DFT results

Q: What does r2SCAN meta-GGA give for Pb2H3Cl [No. 164] (remark: doubtful: the gap is so narrow that the bands may be inverted)?
A: The hole conductivity effective mass (directional harmonic mean) is 0.428 m_0.

Q: What does WC give for CsCrTe2 [R3m]?
A: The hole conductivity effective mass (directional harmonic mean) is 1.691 m_0, the largest atomic spin magnetic moment is 2.876 μB, the magnetocrystalline anisotropy per atom (positive favours an easy axis over an easy plane) is 0.056 meV per atom, the MAE density (easy axis if positive) is 0.289 MJ/m³ and the μ_orb of the most magnetic element is 0.037 μB.

Task: estimate the SCAN+rVV10 result for MgGaInSe4 [No. 160] (remark: doubtful: the gap is so narrow that the bands may be inverted).
Answer: hole conductivity effective mass (directional harmonic mean) 0.344 m_0

Task: estimate the vdW-DF-cx result for SnTl2F2Cl4 [No. 12] (+1% biaxial strain parallel to (001)).
Answer: hole conductivity effective mass (directional harmonic mean) 0.763 m_0

Task: estimate the rev-vdW-DF2 result for ordered Sb2Se1.25S0.25Te1.5 [No. 8] (+3% axial strain along [100] at fixed cross-section).
Answer: hole conductivity effective mass (directional harmonic mean) 0.545 m_0, strain-induced change in total energy 2.715 meV per atom and axial stress under uniaxial loading (tensile positive) 0.931 GPa

Task: estimate the r2SCAN meta-GGA result for Al2GaP3 [No. 9] ([100] axis strained uniaxially by +2%).
Answer: hole conductivity effective mass (directional harmonic mean) 0.325 m_0, strain-induced change in total energy 3.528 meV per atom and axial stress under uniaxial loading (tensile positive) 2.813 GPa

Q: What does SOGGA11 give for TiSOCl6 [P-1]?
A: The hole conductivity effective mass (directional harmonic mean) is 3.083 m_0.

Q: What does DFT (PBEsol) give for Cd2Mg3S3Se2 [Imm2] (-1.6% biaxial strain in the (010) plane)?
A: The hole conductivity effective mass (directional harmonic mean) is 0.464 m_0, the strain-induced change in total energy is 3.345 meV per atom and the mean in-plane stress σ∥ (positive = tensile) is -1.265 GPa.